Computed values

crystal  symmetry  case  theory  remark  result
amorphous phase of In-Ga-Zn-O with 4:2:3 cation stoichiometry  -  Ga atom (bonded to 5 O at 1.83 to 2.06 Å), defect-free, melt-quenched sample 3  r2SCAN  such values missed their lab check; a learned potential made the glass  ⁷¹Ga quadrupolar coupling constant C_Q -18.4 MHz; asymmetry ηQ of the quadrupole coupling tensor 0.55
monoclinic zirconia  P21/c  C_O center, charge -2, at a 4-fold site of O, C1 symmetry, local vibrational mode: the only one  PBEsol at r2SCAN's lattice  its lab check passed, but had no case like this; may lie within the host's longitudinal optical band  mode frequency (harmonic) 801 cm^-1
O-covered Mo(110) (0.50 ML, threefold sites, 2×1)  -  surface O atom (bonded to 3 Mo, and to Hf of the adsorbate; 0.2 Å above the adsorbate-free surface's top heavy atom; one of 2 alike) beside reacted HfCl4 (split into Cl3Hf (on Mo and O) and Cl (on Mo)), 0.89 nm⁻² coverage  RPBE ΔSCF on r2SCAN+rVV10 geometries  its lab check passed, but had no case like this; other products may be lower  O 1s binding energy (referenced to the Fermi level, calibrated to one measured line) 530.94 eV
amorphous oxide of In and Zn in the atomic ratio 1:2  -  In atom (bonded to 5 O; 3.27 Å from the defect) at an O vacancy holding one H (charge -1; as H on metal; the missing O was bonded to 4 In; nearest metals In at 1.9 Å, In at 2.2 Å, In at 2.3 Å, In at 2.7 Å and Zn at 2.9 Å)  HSE06 on r2SCAN geometries  such values missed their lab check, which had only other elements; a learned potential made the glass; it may ionize in a larger cell; metals trap two of the electrons, and in HSE06 such forms are almost never as stable as charge +1  C_Q (e²qQ/h) of ¹¹⁵In -219 MHz
S substituting for Al at the coincidence interface of NiAl(110) with Ta-terminated WC-type TaN(0001)  -  one solute atom per 1.51 nm², matched at 13:20 surface cells, rotated by 16.1°, TaN strained by 1.5% and -0.6%  r2SCAN  this method missed its lab check; an idealized interface, with no sites tried inside the TaN; the host has moments that may be an artifact; the conductor would break within itself first  Rice-Wang embrittlement energy per solute atom, signed negative for embrittlers and positive for cohesion enhancers, solute ending up on the NiAl fracture surface -0.06 eV; shift in the work of separation per unit interface area due to segregation, for cleavage leaving the solute on NiAl -0.01 J/m2
Co(acac)3 adsorbed on Al/Co-terminated CoAl(110)  -  acac: acetylacetonate  rev-vdW-DF2  -  smallest bond length between C of the adsorbate and Co of the surface 2.02 Å; smallest bond length between O of the adsorbate and Al of the surface 1.89 Å; smallest bond length between O of the adsorbate and Co of the surface 1.95 Å; d_max(C-C) within the adsorbate 1.52 Å; maximum Co–O bond distance in the adsorbate 1.97 Å; maximum C–O bond distance in the adsorbate 1.46 Å
the reaction CH2CH* + O* → CH2C* + OH* on Cu(111)  -  -  harmonic transition-state theory on rev-vdW-DF2  this method missed its lab check on barriers  common logarithm of the rate constant of the forward reaction in s⁻¹ per site, at 200 °C and unit coverages 4.7; common logarithm of the rate constant of the forward reaction in s⁻¹ per site, at 300 °C and unit coverages 6.2; common logarithm of the rate constant of the forward reaction in s⁻¹ per site, at 400 °C and unit coverages 7.2; log₁₀(k_−1/s⁻¹), reverse step, per site with θ = 1 for each reacting adsorbate, T = 300 °C 3.3
hexagonal niobium disilicide  P6222  Co_Si center  r2SCAN  -  relaxation volume in a 243-site supercell 0.9 Å3; minimum interatomic distance between the defect atom and Si 2.50 Å; QTAIM charge of the Co defect atom -0.18 e; on-site magnetic moment of the Co point defect, component along the net moment of the supercell 1.61 μB
hexagonal ruthenium  P63/mmc  solute element Mo at the (0001)-oriented free surface, terrace adsorption of atomic Mo at the hcp hollow, line density 1/(8.1 Å) parallel to the close-packed B ledge (triangular riser), unreconstructed (01-19) vicinal face, terraces of mean width 10.5 Å bounded alternately by A and B ledges  PBEsol  -  Mo site moment, m(Mo) 0.0 μB
a parallel bilayer of PtS2 sliding from AbC AbC to AbC BcA stacking  -  sites lettered from the bottom, anions in capitals  rev-vdW-DF2  not checked against measurements; sensitive to the choice of valence shells  interlayer binding energy (in AbC AbC stacking) 22.72 meV/Å²; sliding barrier (out of AbC AbC stacking) 55.42 meV per unit cell; sliding barrier per area (out of AbC AbC stacking) 5.088 meV/Å²; sliding barrier (out of AbC BcA stacking) 7.81 meV per unit cell; peak interlayer shear stress (out of AbC AbC stacking) 1201 MPa
Cl atom transfer from adsorbed SiCl3OH to the Si-terminated Mo3Si(110) surface, leaving SiCl2OH*  -  -  harmonic transition-state theory on optB88-vdW//rev-vdW-DF2  the same calculation in rev-vdW-DF2 missed its lab check on barriers; DFT didn't follow the whole path  200 °C forward rate constant, log10(k/s⁻¹) 9.0; 300 °C forward rate constant, log10(k/s⁻¹) 9.5; 400 °C forward rate constant, log10(k/s⁻¹) 9.8; log₁₀(k_−1/s⁻¹), reverse step, per site with θ = 1 for each reacting adsorbate, T = 300 °C 1.9; log10 of the fraction of gas-phase collisions with the surface that lead to reaction at 300 °C -2.1
one added water molecule (whole or as two hydroxyls) in amorphous In-Ga oxide (In:Ga = 1:1)  -  at a site beside a void where it rests at charge 0 as two hydroxyls, with O bonded to In at 2.15 Å, Ga at 2.19 Å, In at 2.34 Å, and O bonded to In at 2.21 Å, In at 2.29 Å, Fermi level at the conduction band minimum, against water vapour  r2SCAN  a learned potential made the glass; not checked against measurements, and a related check on crystals missed; without dispersion; one site in one model  defect formation energy, q = 0 -1.22 eV
a parallel bilayer of MoS2 in AbA BcB stacking  -  at +2% biaxial strain, sites lettered from the bottom, anions in capitals  rev-vdW-DF2 with spin-orbit coupling  not checked against measurements  VB1–VB2 splitting at K 75 meV; avg. ESP at upper-layer atoms minus avg. ESP at lower-layer atoms -67.9 mV
α-cristobalite SiO2(101) with 4.9 single silanols per nm²  -  O atom (in Cl2HHfO2; bonded to H, O and Hf) of the adsorbed product of the step O-HfCl3* + H2O2 → O-HfCl2(OOH)* + HCl (earlier: HfCl4 binds at O-H and loses Cl as HCl), coverage 0.61 per nm²  r2SCAN ΔSCF on r2SCAN+rVV10 geometries  its lab check passed, but had no case like this; the product may have lower forms; less sure, as electrons probably drifted into a level that the hole pulls down  O 1s core ionization energy (relative to the vacuum level of the surface with no adsorbate, calibrated using one experimental peak) 540.91 eV; O 1s core-level shift with respect to the substrate line 2.94 eV; core-hole screening contribution to the O 1s BE shift relative to the substrate signal -0.03 eV
a-HfO2 on a-SiO2 (model 2)  -  Hf atom (bonded to 7 O at 2.08 to 2.42 Å; 6.0 Å into the amorphous HfO2 from the interface) in a stack  HSE06 ΔSCF  atoms' shifts narrowly missed their lab check; one small model of the interface; the frozen core made Hf's shifts 21% too large in test molecules  Hf 4f chemical shift from the average binding energy in the bulk-like region of the amorphous HfO2 -0.08 eV
C2H2* on Si-terminated t-WSi2(112)  -  -  optB88-vdW//rev-vdW-DF2  the same calculation in rev-vdW-DF2 missed its lab check on binding energies  Gibbs adsorption energy within the harmonic approximation at 200 °C and 10 Pa -0.87 eV; Gibbs adsorption energy within the harmonic approximation at 300 °C and 10 Pa -0.61 eV; Gibbs adsorption energy within the harmonic approximation at 400 °C and 10 Pa -0.34 eV
the gas-phase reaction GaCl2(NEt2) → GaCl2(NHEt) + C2H4  -  -  ωB97M(2)//PBE0-D3(BJ)  not checked against measurements  HTS − H_reactants at 298 K, single step 306.3 kJ mol⁻¹
the reaction SiClN(CH3)2* → SiN(CH3)2* + Cl* on Ru/Si-terminated CsCl-type RuSi(110)  -  -  harmonic transition-state theory on r2SCAN+rVV10//rev-vdW-DF2  the same calculation in rev-vdW-DF2 missed its lab check on barriers  200 °C forward rate constant, log10(k/s⁻¹) 5.8; 300 °C forward rate constant, log10(k/s⁻¹) 7.3; 400 °C forward rate constant, log10(k/s⁻¹) 8.4; log₁₀(k_−1/s⁻¹), reverse step, per site with θ = 1 for each reacting adsorbate, T = 300 °C 10.1
clean Si0.5Ge0.5(001)-(2×1) strained to Si (−2.0%)  -  reaction AsH3(g) → AsH2* + H* (dissociative adsorption) at the two atoms of one dimer (bare Ge and bare Ge), 2.36 nm² simulation cell  HSE06-D3(BJ)//r2SCAN+rVV10  not checked against measurements; one random arrangement of the alloy  adsorption energy prior to reaction, negative for binding -1.04 eV; reaction energy from separated reactants to product -1.84 eV
bare (110) surface of rutile TiO2  -  etch step *Ti + *OH + HCl(g) → *Ti-Cl + H2O(g) (HCl turning OH into H2O; once the site has reacted with 1 HCl), in-plane supercell area: 1.15 nm2  r2SCAN+rVV10  sensitive to the slab's thickness  product-state length of the new Ti-Cl bond 2.22 Å
gas-phase dipolar dissociation e⁻ + W(CO)5 → W(CO)4⁻ + CO⁺ + e⁻  -  -  r2SCAN-D4//ωB97X-D3(BJ)  not checked against measurements  minimum energy thermochemically required for the reaction at 0 K 13.75 eV
gaseous HfF4(NCMe)⁻  -  doublet, anion of: (acetonitrile)tetrafluorohafnium  ωB97X-D3(BJ)  -  Hf Hirshfeld charge 0.76 e; minimum Hirshfeld charge on a single F atom -0.35 e; most positive Hirshfeld charge on a single F atom -0.33 e; Hirshfeld charge on the acetonitrile ligand -0.39 e; Hirshfeld spin population on the Hf atom 0.09; lowest Hirshfeld spin population on a single F atom 0.00
amorphous phase of In-Ga-Zn-O with 1:3:2 cation stoichiometry  -  Ga atom (neighbours O at 1.80, 1.83 and 1.89 Å; nearest metal Ga at 3.17 Å; 1.89 Å from the defect) with the most spin in its sphere at an O vacancy (charge +1; the missing O was bonded to 2 Ga and 1 Zn; nearest metals Ga at 1.9 Å, Zn at 2.0 Å, Ga at 2.2 Å, Ga at 3.7 Å and Zn at 3.9 Å)  LAK on r2SCAN geometries  not checked against measurements; a learned potential made the glass; the isotropic part lacks core polarization; this form is never the stable one in HSE06  Fermi contact term of the ⁶⁹Ga nucleus 829 MHz; principal hyperfine parameter Aii(⁶⁹Ga), smallest by absolute value 777 MHz; principal value of A(⁶⁹Ga) with the second-largest magnitude 777 MHz; ⁶⁹Ga hyperfine tensor eigenvalue of greatest magnitude 932 MHz
rhombohedral silver tantalate  R-3c  -  LDA  the same calculation in r2SCAN+rVV10 missed its lab check; the soft mode is very sensitive to the pseudopotentials  static k value (at 0 K) 221